DFT results

When substitutional Hg on the Ag site in AgNCO (P21/m) (1 in 8) is calculated with r2SCAN+D3(BJ), the cell spin magnetic moment is 1 Bohr magnetons and the largest on-site spin moment is 0.279 Bohr magnetons.